Calculated properties

optB88-vdW//r²SCAN+rVV10 run on amorphous HfO2 with 6.7 OH/nm², HfCl4 adsorbed on a full inhibitor layer of dichlorodimethylsilane (bound by SiMe2Cl2 + H* → SiC2H6Cl* + HCl; 3.3 per nm²), lateral cell area: 1.19 nm² (remark: not checked against measurements; one patch of a glass that a learned potential made) finished: molecular adsorption energy (negative if bound) = -0.82 eV
optB88-vdW//r²SCAN+rVV10 run on bare ruthenium(0001), RuO4 adsorbed on a full inhibitor layer of (dimethylamino)dimethyl(octyl)silane (bound by SiMe2(nOct)(NMe2) → SiC12H28N* + ½ H2; 1.9 per nm²), less one molecule per cell,, lateral cell area: 1.57 nm² (remark: not checked against measurements; the reference layer relaxed to a lower form) finished: molecular adsorption energy (negative if bound) = -3.70 eV
r²SCAN+rVV10 run on bare (100) face of TiN, Mo(CO)6 adsorbed on a full inhibitor layer of butylamine (bound by BuNH2 → C4H10N* + ½ H2; 5.6 per nm²), lateral cell area: 1.78 nm² (remark: not checked against measurements; its electronic state is in doubt) finished: molecular adsorption energy (negative if bound) = -0.32 eV
r²SCAN+rVV10 run on bare tungsten(110), methoxo(methyl)bis(methylcyclopentadienyl)hafnium adsorbed on a full inhibitor layer of aniline (bound by aniline → C6H6N* + ½ H2; 2.7 per nm²), lateral cell area: 1.48 nm² (remark: not checked against measurements) finished: molecular adsorption energy (negative if bound) = -1.00 eV
ωB97M-V//r²SCAN+rVV10 run on methylated a-SiO2 (SiOCH model) with 2.8 Si-CH3 and 1.4 OH per nm², H2 adsorbed on a full inhibitor layer of butyltrihydroxysilane (bound by Si(nBu)(OH)3 → SiC4H11O3* + H*; 2.8 per nm²), lateral cell area: 1.45 nm² (remark: r2SCAN+rVV10 missed its lab check on layers' densities and losses; one patch of a glass that a learned potential made; the slab may have a lower form) finished: molecular adsorption energy (negative if bound) = -0.11 eV